hexagonal Ti3Ir2PdAl3 (space group P-62m); HSE06 hybrid DFT; density of states within about 0.2 eV of the Fermi level 0.141 states/eV per atom; shear modulus (Hill average) 96.47 GPa; Young's modulus (Hill average) 246.9 GPa; elastic constant C11 322.3 GPa; elastic constant C12 145.0 GPa; elastic constant C13 119.0 GPa
tetragonal FeIr2Rh (space group I-4m2); HSE06 hybrid DFT; density of states within about 0.2 eV of the Fermi level 0.453 states/eV per atom; spin polarisation near the Fermi level 4.40 %; shear modulus (Hill average) 155.4 GPa; Young's modulus (Hill average) 396.5 GPa; elastic constant C11 413.9 GPa; elastic constant C12 248.5 GPa
3R-niobium disulphide, +3% shear, axes [11-20] and [0001]; r2SCAN+D3(BJ)-ATM; density of states within about 0.2 eV of the Fermi level 0.924 states/eV per atom; mean Fermi velocity 2.170 10⁵ m/s; energy relative to the unstrained cell 0.509 meV/atom; shear stress 0.278 GPa
TaSi4C5 (space group P3m1); GFN1-xTB (tight binding); density of states within about 0.2 eV of the Fermi level 0.365 states/eV per atom
orthorhombic LaYPdZn (space group Amm2); r2SCAN+SOC; density of states within about 0.2 eV of the Fermi level 0.949 states/eV per atom; mean Fermi velocity 2.928 10⁵ m/s
tetragonal PtPdCu6 (space group P4/mmm); HSE06 hybrid DFT; density of states within about 0.2 eV of the Fermi level 0.279 states/eV per atom
orthorhombic LuNbGe4 (space group Amm2); DFT (PBEsol) (remark: doubtful: it relaxed to a cell whose proportions differ from the given one's by over 8%); density of states within about 0.2 eV of the Fermi level 0.280 states/eV per atom; shear modulus (Hill average) 71.95 GPa; Young's modulus (Hill average) 176.8 GPa; Poisson's ratio (Hill average) 0.229; longitudinal speed of sound in a polycrystal 4.828 km/s; transverse speed of sound in a polycrystal 2.863 km/s
rhombohedral La2Rh (space group R-3m), -2.4% (0001) biaxial strain; r2SCAN meta-GGA; density of states within about 0.2 eV of the Fermi level 0.996 states/eV per atom; mean Fermi velocity 3.643 10⁵ m/s; energy relative to the unstrained cell 5.542 meV/atom; mean in-plane stress, positive in tension -1.321 GPa
tetragonal In5Ni (space group P4/mmm); DFT (PBEsol); density of states within about 0.2 eV of the Fermi level 0.542 states/eV per atom
tetragonal CoPt7 (space group I4/mmm); WC; density of states within about 0.2 eV of the Fermi level 1.438 states/eV per atom; spin polarisation near the Fermi level -24.81 %; largest spin moment on one atom 2.086 μB
rhombohedral Ta4Mo (space group R-3m), +1.5% strain applied along the [11-20] axis; TPSS; density of states within about 0.2 eV of the Fermi level 1.067 states/eV per atom
orthorhombic TiIrPtAu (space group Pmmm); DFT (PBEsol); density of states within about 0.2 eV of the Fermi level 0.398 states/eV per atom; mean Fermi velocity 2.854 10⁵ m/s; shear modulus (Hill average) 120.2 GPa; Young's modulus (Hill average) 311.7 GPa; Poisson's ratio (Hill average) 0.297; longitudinal speed of sound in a polycrystal 4.881 km/s
monoclinic Ge3Pb3C2 (space group Cm); HSE03+SOC; density of states within about 0.2 eV of the Fermi level 0.208 states/eV per atom
orthorhombic Rh2PtCu3 (space group Amm2), +6.75% shear, axes [100] and [010]; SOGGA11; density of states within about 0.2 eV of the Fermi level 1.253 states/eV per atom; energy relative to the unstrained cell 18.15 meV/atom; shear stress 6.387 GPa
orthorhombic Au5Ag (space group Cmmm), +1% axial strain along [010] at fixed cross-section; DFT (PBEsol); density of states within about 0.2 eV of the Fermi level 0.277 states/eV per atom; energy relative to the unstrained cell 0.927 meV/atom; uniaxial stress, positive in tension 1.861 GPa
monoclinic Sr2Zn4AlInSi2 (space group C2); DFT (PBEsol); density of states within about 0.2 eV of the Fermi level 0.222 states/eV per atom
tetragonal Ta4Cr3 (space group I4/mmm), cell parameters taken from Ta4Mo3; HSE06 hybrid DFT; density of states within about 0.2 eV of the Fermi level 0.968 states/eV per atom
tetragonal HfTaMoRu (space group P4mm); HSE06 hybrid DFT; density of states within about 0.2 eV of the Fermi level 0.623 states/eV per atom; mean Fermi velocity 4.590 10⁵ m/s
LaCdSi (space group I41md), on the lattice of LaAgSi; DFT (PBEsol); density of states within about 0.2 eV of the Fermi level 0.663 states/eV per atom
rhombohedral Ta2Mo2C3 (space group R3m); DFT (PBEsol); density of states within about 0.2 eV of the Fermi level 0.452 states/eV per atom
tetragonal Sr2CuAuO4 (space group P4/mmm); mBEEF (remark: doubtful: the cell isn't fully relaxed); density of states within about 0.2 eV of the Fermi level 0.616 states/eV per atom; spin polarisation near the Fermi level -61.65 %; largest spin moment on one atom 0.110 μB
hexagonal CaPt5 (space group P6/mmm), cell parameters taken from CePt5; PBEsol+SOC; density of states within about 0.2 eV of the Fermi level 0.619 states/eV per atom
rhombohedral Al5N2P2As (space group R3m); HLE17; density of states within about 0.2 eV of the Fermi level 0.026 states/eV per atom
triclinic scandium dioxide (ScO2) (space group P-1), +2% strain applied along the [001] axis; DFT (PBEsol); density of states within about 0.2 eV of the Fermi level 0.306 states/eV per atom; energy relative to the unstrained cell 1.751 meV/atom; uniaxial stress, positive in tension 2.605 GPa
rhombohedral In3Al2P4Sb (space group R3m), +3% (0001) biaxial strain; DFT-LDA; density of states within about 0.2 eV of the Fermi level 0.032 states/eV per atom
hexagonal Ta5Zn (space group P-62m); r2SCAN+SOC; density of states within about 0.2 eV of the Fermi level 1.299 states/eV per atom
tetragonal NiZn8 (space group I4/mmm), cell parameters taken from NiAg8; r2SCAN meta-GGA; density of states within about 0.2 eV of the Fermi level 0.409 states/eV per atom
LaCd2SnGe (space group I4mm), on the lattice of LaAg2SnGe; DFT (PBEsol); density of states within about 0.2 eV of the Fermi level 0.408 states/eV per atom; Drude plasma energy (mean over directions) 5.161 eV; Drude plasma energy (in the basal plane) 4.139 eV; Drude plasma energy (along c) 6.756 eV; resistivity times mean free path, ρλ (mean over directions) 14.32 10⁻¹⁶ Ω m²; resistivity times mean free path, ρλ (in the basal plane) 21.59 10⁻¹⁶ Ω m²
tetragonal Ir3Ge (space group I4/mcm); MS1; density of states within about 0.2 eV of the Fermi level 0.526 states/eV per atom
hexagonal Sc3RuRh2Ga3 (space group P-62m); DFT (PBEsol); density of states within about 0.2 eV of the Fermi level 0.743 states/eV per atom
tetragonal Hf2Ta2CN3 (space group P4mm); HSE06 hybrid DFT; density of states within about 0.2 eV of the Fermi level 0.288 states/eV per atom
orthorhombic CaRuZn (space group Imma); r2SCAN meta-GGA; density of states within about 0.2 eV of the Fermi level 0.536 states/eV per atom; Drude plasma energy (mean over directions) 4.271 eV; resistivity times mean free path, ρλ (mean over directions) 13.78 10⁻¹⁶ Ω m²